DFT results

Within PBEsol, the band of the antisymmetric C-H stretch of CH3 bonded to N (the higher in wavenumber of 2 such; 4 modes per cell) at the reacting site before the step O-H* + O-Hf(C5H5)(NMe2)2* → (O)2Hf(C5H5)(NMe2)* + HNMe2 (earlier: HfCp(NMe2)3 binds at O-H and loses NMe2 as HNMe2) on amorphous SiO2 with 4.1 OH per nm² (1.5 nm² cell) (remark: not checked against measurements; one small patch, and a learned potential made the glass; rough, from few k-points) is found to have a per-cell infrared absorption intensity summed over x and y in the surface plane of 40 km/mol.